Computed values

Calculations on an In atom (bonded to 5 O; 3.93 Å from the defect) at an O vacancy (charge +2; the missing O was bonded to 1 In and 2 Ga; nearest metals Ga at 2.1 Å, In at 2.1 Å, Ga at 2.2 Å, Ga at 2.6 Å and Ga at 3.4 Å) in amorphous In-Ga-O with In:Ga = 1:2 with r²SCAN (remark: such values missed their lab check, which had only other elements; a learned potential made the glass) yield a C_Q (e²qQ/h) of ¹¹⁵In of -232 MHz and an EFG tensor asymmetry of 0.62.
Calculations on an In atom (bonded to 6 O; 3.82 Å from the defect) at an O vacancy holding one H (charge -1; as H on metal; the missing O was bonded to 4 In; nearest metals In at 1.6 Å, In at 2.0 Å, In at 2.3 Å, In at 2.7 Å and In at 3.8 Å) in a-In–Ga–Zn–O with cation ratio In:Ga:Zn = 4:1:1 with LAK on r2SCAN geometries (remark: such values missed their lab check, which had only other elements; a learned potential made the glass; it may ionize in a larger cell; metals trap two of the electrons, and in HSE06 such forms are almost never as stable as charge +1; the sign means little, as η is near 1) yield a C_Q (e²qQ/h) of ¹¹⁵In of 190 MHz.
Calculations on an In atom (bonded to 5 O; 3.91 Å from the defect) at an O vacancy holding one H (charge -1; as H on metal; the missing O was bonded to 3 In; nearest metals In at 1.7 Å, In at 1.9 Å, In at 2.3 Å, Zn at 3.0 Å and In at 3.8 Å) in amorphous In-Zn-O with In:Zn = 5:1 with HSE06 on r2SCAN geometries (remark: such values missed their lab check, which had only other elements; a learned potential made the glass; it may ionize in a larger cell; metals trap two of the electrons, and in HSE06 such forms are almost never as stable as charge +1) yield a C_Q (e²qQ/h) of ¹¹⁵In of 184 MHz.
Calculations on an In atom (bonded to 5 O; to 6 O without the defect; 2.65 Å from the defect) at interstitial H (charge +1; as a hydroxyl; nearest metals Ga at 2.3 Å, In at 2.7 Å, In at 2.7 Å, In at 2.9 Å and In at 2.9 Å) in a-In–Ga–Zn–O with cation ratio In:Ga:Zn = 3:1:2 with HSE06 on r2SCAN geometries (remark: such values missed their lab check, which had only other elements; a learned potential made the glass; includes a lasting rearrangement of the glass) yield a C_Q (e²qQ/h) of ¹¹⁵In of 304 MHz.